Computed values

Formula	Symmetry	System	Theory	Remark	Result	experiment
ZrTiGe	I4/mmm	-	PBEsol	-	N(E) within ~0.2 eV of EF 0.912 states/eV per atom; Hill shear modulus 67.51 GPa; polycrystalline Young's modulus (Hill) 173.9 GPa; elastic stiffness coefficient c11 183.1 GPa; elastic stiffness coefficient c12 135.6 GPa; elastic stiffness coefficient c13 77.98 GPa	-
BeGeAs2	I-42d	-	LDA	-	hole effective mass mh* harmonically averaged over directions 0.162 m₀	-
Ba₃AlN₃	P6₃/m	(0001) slab, 11.1 Å slab	TM	-	calculated direct gap Eg,dir 0.540 eV	-
Se	Pm-3m	(111) surface, 6.4 Å film	HSE06	doubtful: it includes the strain energy of another functional's geometry	surface formation energy 0.65 J/m^2	Se (P3121): mean surface energy 0.291 J/m² (sessile drop)
AgAl	P4/nmm	(100) slab, 4.3 Å slab	PBEsol	-	electron work function 4.32 eV	-
CsRbMg₂Bi₂	P4mm	neutral vacancy on the Bi sublattice (V_{Bi}) (site 1 of 2), relative to the pure elements, supercell of 24 atoms	PBEsol+D3(BJ)	doubtful: it includes the strain energy of another functional's geometry	defect formation enthalpy ΔHf 3.03 eV	-
BaCu₂P₄	Fddd	(010) slab, 5.0 Å slab	HSE12s	-	calculated Eg 0.41 eV	-
UVC₂	Pnma	(100) slab, 8.3 Å slab	PBEsol	-	surface formation energy 3.53 J/m^2	-